Calculated properties

Compound & Space group & System & Method & Remark & Substitution energy E$_{sub}$ [eV] \\
\hline
Ba$_{5}$NbN$_{4}$F$_{2}$ & Amm2, no. 38 & substitutional P on the N site (P$_\text{N}$) (4-fold site), 1 out of 16 & r2SCAN & doubtful & 0.0 \\
Ba$_{2}$PtCu & R3m, no. 160 & substitutional Zr on the Ba site (Zr$_\text{Ba}$) (site 1 of 2), 1 out of 14 & HSE06 & - & 1.2 \\
4H-ZnS & P6$_{3}$mc, no. 186 & substitutional C on the S site (C$_\text{S}$) (site 1 of 2), 1 out of 16 & PBEsol & doubtful & 6.0 \\
chalcopyrite ZnGeAs$_{2}$ & - & substitutional Si on the Ge site (Si$_\text{Ge}$), 1 out of 10 & r2SCAN+D3(BJ) & - & -0.2 \\
Ag$_{2}$Cu$_{2}$O$_{3}$ & Fddd, no. 70 & substitutional N on the O site (N$_\text{O}$) (next to 4 Cu), 1 out of 12 & SevenNet-l3i5 (machine-learned potential) & - & 3.1 \\
AlPS$_{3}$Se & P1, no. 1 & substitutional Co on the Al site (Co$_\text{Al}$), 1 out of 6 & r2SCAN+rVV10 & - & 2.6 \\
L10 NbIr & - & substitutional Ga on the Nb site (Ga$_\text{Nb}$), 1 out of 16 & HSE06 & - & 0.0 \\
Ba$_{2}$CuGa$_{3}$Al$_{4}$ & C222, no. 21 & substitutional Pb on the Ga site (Pb$_\text{Ga}$) (5-fold site), 1 out of 9 & SOGGA & doubtful: it includes the strain energy of another functional's geometry & 0.6 \\